| crystal | space group | system | method | remark | result |
|---|---|---|---|---|---|
| amorphous Ga-Zn oxide (Ga:Zn = 5:1) | - | O atom (neighbours Ga at 1.82 Å (which has 3 O), Ga at 1.82 Å (4 O), Zn at 2.17 Å (4 O); 2.9 Å from the defect) at an O vacancy with one H 2.3 Å away (charge 0; as H on metal; the missing O was bonded to 3 Ga; the metals nearest to the vacant site are Ga at 1.8 Å, Ga at 2.0 Å, Ga at 2.2 Å, Ga at 3.1 Å and Zn at 3.4 Å) | HSE06 on r²SCAN geometries | not checked against measurements; a learned potential made the glass; this form is never the stable one in HSE06 | ¹⁷O a_iso -35.1 MHz; ¹⁷O HFC tensor principal value of least magnitude -23.4 MHz; oxygen-17 principal hyperfine parameter A of intermediate magnitude -24.3 MHz; ¹⁷O hyperfine principal value (largest in magnitude) -57.6 MHz |
| protonolysis reaction Hf(OH)₃F(g) + H₂O(g) → Hf(OH)₄(g) + HF(g) | - | - | ωB97M-V//ωB97X-D3(BJ) | this method missed its lab check on activation energies; the saddle lies below the separated products | enthalpy of activation at 298 K (singlet pathway, from separated reactants) 11.1 kJ mol⁻¹ |
| amorphous Si₂N₂O terminated with 1.7 NH₂, 3.4 OH and 3.4 NH groups per nm² | - | etch step (*N)(*O)2SiF + HF(g) → (*N)(*O)SiF2 + *OH (HF breaking the Si-O back bond, with a neighbouring group of the surface as the proton's relay), reacting Si with initial Si–F 1.59 Å, Si–O 1.62 and 1.62 Å and Si–N 1.70 Å, 1.62 Å bond cleaved, 1.18 nm² supercell | r²SCAN+rVV10 | not checked against measurements; one patch of a glass that a learned potential made; one site of one small amorphous model; the surface is metastable, as it has a lower form | E_ads of the reactant (negative if bound) -0.83 eV; reaction energy ΔE at the best site identified (product minus isolated reactants) -0.51 eV |
| Mo₂N (dimolybdenum nitride) | I4₁/amd, no. 141 | free-standing 0.21 nm thick (100) film, 1 monolayer, 300 K, transport along [010] | RPBE on rescaled r²SCAN geometries | not checked against measurements | ballistic Landauer conductance per unit width at μ − EF = -0.2 eV 3.16 G₀/nm; ballistic Landauer conductance per unit width at μ − EF = -0.1 eV 3.77 G₀/nm; ballistic Landauer conductance per unit width at μ − EF = +0.1 eV 2.76 G₀/nm; ballistic Landauer conductance per unit width at μ − EF = +0.2 eV 2.10 G₀/nm |
| hydroxylated m-HfO₂(1̄11) with 2.3 terminal and 2.3 bridging OH groups per nm² | - | band of the O-H stretch of hydrogen-bonded OH bonded to two Hf (3 modes per cell) at the reacting site before the step O-H* + TaCl5 → O-TaCl4* + HCl, in-plane cell area of 1.3 nm² | r²SCAN+rVV10 | not checked against measurements | infrared intensity per cell for polarization perpendicular to the surface 110 km/mol |
| p(2×2) asymmetric-dimer model of clean Si(100) | - | one impact of a neutral 25 eV Xe atom, normally incident, aimed 1.79 Å from a top-layer Si atom and 0.84 Å from one 1.4 Å deep, substrate temperature 0 K, depths relative to the highest substrate atom, negative above it | r²SCAN molecular dynamics | one trajectory, not a mean | projectile depth after 1.3 fs -3.77 Å; projectile depth after 11.6 fs -3.15 Å; projectile depth after 22.3 fs -2.50 Å; projectile depth after 33.2 fs -1.85 Å; projectile depth after 44.5 fs -1.20 Å; projectile depth after 56.5 fs -0.56 Å |
| amorphous oxide of In and Zn in the atomic ratio 1:3 | - | O atom (bonded to 1 In and 3 Zn; 3.94 Å from the defect) at an O vacancy (charge 0; the missing O was bonded to 2 In and 2 Zn; nearest metals In at 1.5 Å, In at 2.0 Å, Zn at 2.5 Å, Zn at 2.9 Å and Zn at 3.0 Å) | LAK on r²SCAN geometries | such values missed their lab check; a learned potential made the glass; includes a lasting rearrangement of the glass | ¹⁷O quadrupolar coupling constant C_Q 3.37 MHz |
| Mo₃Si (trimolybdenum silicide) | Pm3̄n, no. 223 | vacancy-assisted Na migration, replacing molybdenum, with a molybdenum-site vacancy as its partner | PBEsol on r²SCAN geometries | not checked against measurements; activation energies built on it missed their lab check | energy barrier for migration parallel to [010] 3.56 eV; upper limit on the migration energy for diffusion in all three dimensions 3.80 eV; maximum saddle-point energy of the dopant-moving jumps, with the lowest dopant–vacancy pair as zero 3.56 eV |
| the reaction CHCHCHC* → CCHCHC* + H* on Al-terminated Ni2Al3(10-11) | - | - | RPBE//rev-vdW-DF2 | - | reaction barrier measured from the adsorbed reactant 1.77 eV |
| InP (indium phosphide) | F4̄3m, no. 216 | C on P's site at the P core of the 30° Shockley partial, Burgers vector 1/6⟨112⟩, line along ⟨110⟩, glide plane (111), core structure: glide set, with its core atoms paired along the line, one defect per 16.7 Å of line | DFT-r2SCAN | this method missed its lab check in Si; includes the potential of a charged line, which depends on the cell | segregation energy to the dislocation with EF at VBM + 0.49 eV, sign chosen so that positive means attraction 0.37 eV; segregation energy to the dislocation with EF at VBM + 0.99 eV, sign chosen so that positive means attraction 0.37 eV |
| cubic yttrium oxide | Ia3̄, no. 206 | pair made of substitutional Hf on the Y site and substitutional Al on the Y site, charge 0, C1 symmetry, local vibrational mode: the 2nd highest of 2 found about its light atoms, mainly a stretch of O-Al | PBEsol at r²SCAN's lattice | its lab check passed, but had no case like this | vibrational frequency in the harmonic approximation 635 cm^-1 |
| substitutional Al_Zr in the a-ZrO₂-based stack between TiN(001) electrodes, O excess 5.2 nm⁻² | - | mixed N/O site (1 N, 6 O), 2.5 Å from the electrode's outermost plane at interface 1, 8.6×10¹³ cm⁻² | DFT-HSE06 | one site in one model; includes a wider rearrangement of the stack; a hybrid's energy for a metal is a doubtful reference; not checked against measurements | defect formation energy with EF at the electrode's Fermi level, referenced to bulk fcc Al and hcp Zr 2.24 eV |
| the reaction MoO2I2* → MoOI2* + O* on Mo(110) precovered with 14.3 Al per nm² | - | 1.12 nm² cell | harmonic transition-state theory on rev-vdW-DF2 | this method missed its lab check on clean surfaces' barriers; it may split as it lands; may be too fast, as any rise to the separated fragments isn't counted | 200 °C forward rate constant, log10(k/s⁻¹) 7.0; 300 °C forward rate constant, log10(k/s⁻¹) 8.0; 400 °C forward rate constant, log10(k/s⁻¹) 8.7 |
| 2H-MoS₂ (P63/mmc) substitutionally doped with oxygen to 3.7×10²⁰ cm⁻³ (1% of the sulfur sites) | - | bulk vdW solid, neutral dopant array, undoped-host lattice parameters from r2SCAN+rVV10, site point group 3m | r²SCAN+rVV10 | not checked against measurements | average distance from O to its nearest neighbors 2.066 Å; O displacement from the substitutional site 0.52 Å; mean undoped-host bond length at the substitution site 2.405 Å |
| an extra Y atom in hydrogenated amorphous silicon, with 10% H | - | mean over cells' lowest sites | r²SCAN+rVV10 on r²SCAN geometries | not checked against measurements; a learned potential made the glass; charge or spin leaves the guest in some cells | E(2+/+) - E_VBM 0.31 eV; E(+/0) - E_VBM 0.79 eV |
| clean Ta(110) | - | ordered monolayer of the amine C12H27N (R-NH2 → RNH2*, R = dodecyl), coverage 4.35 molecules nm⁻², 1 per surface cell | r²SCAN+rVV10 on rev-vdW-DF2 geometries | not checked against measurements | monolayer formation energy per molecule from the uncoated substrate and the vapor (negative values favorable) -1.97 eV; substrate work function before coating 5.01 eV |